Calculated properties

According to r²SCAN+rVV10, As<sub>2</sub>Ba<sub>2</sub>Mg (No. 36) (at 600 K) has a median phonon mean free path for heat conduction of 19 nm, a median v<sub>g</sub> of heat-carrying phonons of 2.0 km/s and a median τ of heat-carrying phonons of 8.6 ps.
At the HSE06+SOC level, positive charge carriers (holes) in AlB<sub>6</sub>BiO<sub>18</sub>Sr<sub>6</sub> (No. 148) shows a Seebeck coefficient at 300 K and a carrier concentration of 1e+18 cm⁻³ of 699 μV/K, a Seebeck coefficient at 300 K and a carrier concentration of 1e+19 cm⁻³ of 501 μV/K, a Seebeck coefficient at 300 K and a carrier concentration of 1e+20 cm⁻³ of 302 μV/K and a Seebeck coefficient at 300 K and a carrier concentration of 1e+21 cm⁻³ of 101 μV/K.
At the r²SCAN+SOC level, AsIrS<sub>4</sub> (No. 12) (remark: The undoped crystal's own electrons and holes change the coefficient by 10 μV/K or more up to 10¹⁹ per cm³ at 600 K and up to 10²⁰ at 900 K, and the second set's often at heavier doping and lower temperature too. Those values, of which some even have their sign reversed, hang on the gap, and on giving electrons and holes the same relaxation time. r2SCAN usually makes a gap too narrow. HSE06 gives these bands a gap of 0.91 eV) shows an intrinsic σ/τ at 300 K of 0.0030 ×10¹⁸ per Ω m s, an intrinsic σ/τ at 600 K of 0.29 ×10¹⁸ per Ω m s and an intrinsic σ/τ at 900 K of 1.6 ×10¹⁸ per Ω m s.
According to DFT-r2SCAN, AlLaSe<sub>2</sub> (No. 6) (at 300 K) has a κ<sub>ph</sub> of 5.8 W m⁻¹ K⁻¹, a κ<sub>L</sub> (isotopically pure) of 6.1 W m⁻¹ K⁻¹, a lattice thermal conductivity κ<sub>L</sub> for 100 nm grains of 4.2 W m⁻¹ K⁻¹, a lattice thermal diffusivity (D<sub>lat</sub>) of 3.7 mm²/s, a C<sub>V</sub>/V of 1.57 MJ/(m³ K) and a C<sub>v</sub>-weighted anharmonic phonon linewidth as % of frequency of 0.94.
At the PBEsol+SOC level, D03 Ta<sub>3</sub>W (No. 225) shows a ħω_max of 23 meV.
At the DFT-r2SCAN level, AgFSeSr (No. 129) (at 300 K) shows a cubic anharmonic force as a percentage of the harmonic force at classical thermal displacements of 24, a four-phonon percentage of the total scattering rate of heat-carrying phonons of 22 and a Wigner coherence term as a percentage of total κ<sub>L</sub> of 14.
According to r²SCAN+SOC, positive charge carriers (holes) in AuBa<sub>2</sub>LaO<sub>6</sub> (No. 225) has a Seebeck coefficient at 600 K and a carrier concentration of 1e+18 cm⁻³ of 788 μV/K, a Seebeck coefficient at 600 K and a carrier concentration of 1e+19 cm⁻³ of 590 μV/K, a Seebeck coefficient at 600 K and a carrier concentration of 1e+20 cm⁻³ of 392 μV/K and a Seebeck coefficient at 600 K and a carrier concentration of 1e+21 cm⁻³ of 197 μV/K.
At the DFT-r2SCAN level, NbPdSi (No. 62) shows a plasma frequency of 2.8 eV, a Fermi velocity v<sub>F</sub> (rms) of 0.29 ×10⁶ m/s, an ω<sub>log</sub> of 18 meV, an Allen–Dynes root-mean-square phonon frequency ω<sub>2</sub> of 21 meV, a λ⟨ω²⟩ of 250 meV² and a λ-weighted median phonon energy of 17 meV.